aluminum nitride, Mg at the Al position complexed with Sc at the Al position (Mg_Al–Sc_Al), net charge 0, electron spin 1/2, roughly Cs local symmetry; DFT-HSE06; net spin on all the Al atoms: -0.01 electrons; net spin on all the Mg atoms: 0.02 electrons; net spin on all the N atoms: 0.99 electrons; net spin on all the Sc atoms: 0.01 electrons
alpha-Al2O3 in R-3c, Zn on Al's site next to Zn on Al's site, charge -1, spin 1/2, about C1 symmetry; DD-PBE0 on HSE06 geometries (remark: HSE06, which gave the structure, may spread the hole too far); net spin on all the Al atoms: -0.01 electrons; net spin on all the O atoms: 0.92 electrons; net spin on all the Zn atoms: 0.10 electrons